Simulation summary

r²SCAN gives an O atom (bonded to 3 In and 1 Zn; 3.19 Å from the defect) at an O vacancy holding one H (charge +1; as H on metal; the missing O was bonded to 2 Ga and 1 Zn; nearest metals Ga at 1.8 Å, Zn at 1.8 Å, Ga at 2.9 Å, Zn at 3.8 Å and Ga at 3.9 Å) in InGaZnO<sub>4</sub> (amorphous) (remark: not checked against measurements; a learned potential made the glass; without the cell's charged background, about 0.2 eV higher per unit of positive charge; with the core hole its sign may differ) an initial-state O 1s binding-energy shift (relative to its element's mean in the defect-free film) of 0.38 eV and an initial-state O 1s binding-energy shift (relative to the same atom without the defect) of 0.08 eV.